Computed values

Q: What does r2SCAN give for SnRh$_2$La (Pmmn, no. 59)?
A: The free-carrier plasma frequency is 3.42 eV, the Fermi-surface rms average of v$_F$ is 4.30 ×10⁵ m/s, the electrical resistivity times electron MFP is 21.3 ×10⁻¹⁶ Ω m², the ħω_p,min is 1.40 eV, the maximum Drude plasma frequency is 4.71 eV and the electrical resistivity times electron mean free path (ρ·λ) for transport along the best axis is 11.9 ×10⁻¹⁶ Ω m².

Q: What does r2SCAN give for PtRhCa$_2$P$_2$ (Pmc2$_1$, no. 26)?
A: The free-carrier plasma frequency is 2.64 eV, the Fermi-surface rms average of v$_F$ is 2.67 ×10⁵ m/s, the electrical resistivity times electron MFP is 20.8 ×10⁻¹⁶ Ω m², the ħω_p,min is 1.93 eV, the maximum Drude plasma frequency is 3.29 eV and the electrical resistivity times electron mean free path (ρ·λ) for transport along the best axis is 14.4 ×10⁻¹⁶ Ω m².

Task: estimate the r2SCAN+rVV10 result for La6Sb3Se2S (C2/m).
Answer: free-carrier plasma frequency 3.25 eV, Fermi-surface rms average of v$_F$ 5.37 ×10⁵ m/s, electrical resistivity times electron MFP 26.0 ×10⁻¹⁶ Ω m², ħω_p,min 3.09 eV, maximum Drude plasma frequency 3.51 eV and electrical resistivity times electron mean free path (ρ·λ) for transport along the best axis 22.4 ×10⁻¹⁶ Ω m²

Q: What does r2SCAN give for RuCoCaSi$_2$ (I$\bar{4}$m2, no. 119)?
A: The free-carrier plasma frequency is 3.86 eV, the Fermi-surface rms average of v$_F$ is 4.04 ×10⁵ m/s, the electrical resistivity times electron MFP is 14.0 ×10⁻¹⁶ Ω m², the ħω_p,min is 3.57 eV, the maximum Drude plasma frequency is 4.37 eV and the electrical resistivity times electron mean free path (ρ·λ) for transport along the best axis is 11.0 ×10⁻¹⁶ Ω m².

Q: What does r2SCAN give for AlZn$_2$Ca$_2$ (C2/m, no. 12)?
A: The free-carrier plasma frequency is 3.84 eV, the Fermi-surface rms average of v$_F$ is 4.98 ×10⁵ m/s, the electrical resistivity times electron MFP is 17.6 ×10⁻¹⁶ Ω m², the ħω_p,min is 2.82 eV, the maximum Drude plasma frequency is 4.87 eV and the electrical resistivity times electron mean free path (ρ·λ) for transport along the best axis is 11.1 ×10⁻¹⁶ Ω m².

Q: What does r2SCAN give for Ba4IrGa (C2/c)?
A: The free-carrier plasma frequency is 1.08 eV, the Fermi-surface rms average of v$_F$ is 2.28 ×10⁵ m/s, the electrical resistivity times electron MFP is 105 ×10⁻¹⁶ Ω m², the ħω_p,min is 0.98 eV, the maximum Drude plasma frequency is 1.22 eV and the electrical resistivity times electron mean free path (ρ·λ) for transport along the best axis is 85.8 ×10⁻¹⁶ Ω m².

Q: What does r2SCAN give for La2NiPd3Ga4 (P-4m2)?
A: The free-carrier plasma frequency is 4.18 eV, the Fermi-surface rms average of v$_F$ is 4.56 ×10⁵ m/s, the electrical resistivity times electron MFP is 13.7 ×10⁻¹⁶ Ω m², the ħω_p,min is 2.75 eV, the maximum Drude plasma frequency is 4.74 eV and the electrical resistivity times electron mean free path (ρ·λ) for transport along the best axis is 10.6 ×10⁻¹⁶ Ω m².

Q: What does r2SCAN give for Sc6SbO12 (R-3)?
A: The free-carrier plasma frequency is 0.87 eV, the Fermi-surface rms average of v$_F$ is 0.88 ×10⁵ m/s, the electrical resistivity times electron MFP is 62.5 ×10⁻¹⁶ Ω m², the ħω_p,min is 0.61 eV, the maximum Drude plasma frequency is 0.98 eV and the electrical resistivity times electron mean free path (ρ·λ) for transport along the best axis is 49.9 ×10⁻¹⁶ Ω m².